First-principles data

Crystal	System	Theory	Result
process CF3OCHF2(g) + e⁻ → CF3OCHF(g) + F⁺(g) + 2e⁻	parent molecule: difluoromethyl trifluoromethyl ether	CCSD(T)//ωB97X-D3(BJ)	Eth (thermochemical, 0 K) 22.60 eV
gaseous AuF	name: gold monofluoride	ωB97X-D3(BJ)	zero-point vibrational energy 0.034 eV; vibrational wavenumber in the harmonic approximation 541 cm-1